Calculated properties

Ra2N2I in C2/c by r²SCAN+rVV10 → formation energy per atom -1.08 eV atom⁻¹
NaRhF4 in P21/c by r2SCAN meta-GGA → formation energy per atom -2.24 eV atom⁻¹
ScNiRuAl in Pmmm by r2SCAN meta-GGA → formation energy per atom -0.67 eV atom⁻¹
Na4LiBr5 in R-3m by r²SCAN+rVV10 → formation energy per atom -1.78 eV atom⁻¹
Sc6CP2S3 in C2/m by r2SCAN meta-GGA → formation energy per atom -1.81 eV atom⁻¹
La3Zn11 in Immm by r2SCAN meta-GGA → formation energy per atom -0.35 eV atom⁻¹
W3Mo5 in Cmmm by r2SCAN meta-GGA → formation energy per atom 0.00 eV atom⁻¹
LiAg2RhBr6 in R3 by r²SCAN+rVV10 → formation energy per atom -0.71 eV atom⁻¹
C13H9F4I2NOS in P21 by r²SCAN+rVV10 → formation energy per atom -0.28 eV atom⁻¹
TlLaSe2 in P63/mmc by r²SCAN+rVV10 → formation energy per atom -1.64 eV atom⁻¹
CaRu6P4 in P-6m2 by r2SCAN meta-GGA → formation energy per atom -0.71 eV atom⁻¹
Au3InGaSb in P21/m by r2SCAN meta-GGA → formation energy per atom -0.13 eV atom⁻¹
Ta7Mn6 in R-3m by r2SCAN meta-GGA → formation energy per atom -0.07 eV atom⁻¹
Y2PdGa7 in P4mm by r2SCAN meta-GGA → formation energy per atom -0.58 eV atom⁻¹
FrAs4O6Br in P6/mmm by r²SCAN+rVV10 → formation energy per atom -1.45 eV atom⁻¹
Li2SrTiS4 in I-42m by r2SCAN meta-GGA → formation energy per atom -1.74 eV atom⁻¹
Mg30CrVO32 in P4/mmm by r²SCAN+U → formation energy per atom -2.97 eV atom⁻¹
SrLuAgS3 in C2/m by r2SCAN meta-GGA → formation energy per atom -1.84 eV atom⁻¹
Ta6Co7 in R-3m by r2SCAN meta-GGA → formation energy per atom -0.13 eV atom⁻¹
Ba2SrCu3O6 in P4/mmm by r2SCAN meta-GGA → formation energy per atom -1.86 eV atom⁻¹
K3Bi2NpTe6 in C2/m by r²SCAN+rVV10 → formation energy per atom -0.96 eV atom⁻¹
Hf5Mn4Pd in P4/mmm by r2SCAN meta-GGA → formation energy per atom -0.17 eV atom⁻¹
Y2Rh5SnSi2 in P4/mbm by r2SCAN meta-GGA → formation energy per atom -0.99 eV atom⁻¹
CrMnPd6 in P4/mmm by r2SCAN meta-GGA → formation energy per atom -0.26 eV atom⁻¹
MgAg5 in P-62m by r2SCAN meta-GGA → formation energy per atom -0.08 eV atom⁻¹
ZrFe4Ag in F-43m by r2SCAN meta-GGA → formation energy per atom 0.00 eV atom⁻¹
MnAlF5 in Immm by r²SCAN+U → formation energy per atom -3.47 eV atom⁻¹
Zr2Pd3In in P-3m1 by r2SCAN meta-GGA → formation energy per atom -0.70 eV atom⁻¹
La4GeTe3 in I4/mmm by r²SCAN+rVV10 → formation energy per atom -1.69 eV atom⁻¹
HfZrMo in I4mm by r2SCAN meta-GGA → formation energy per atom 0.02 eV atom⁻¹
Ti4RhC2S in P-6m2 by r2SCAN meta-GGA → formation energy per atom -1.09 eV atom⁻¹
VCoIrAl in F-43m by r2SCAN meta-GGA → formation energy per atom -0.67 eV atom⁻¹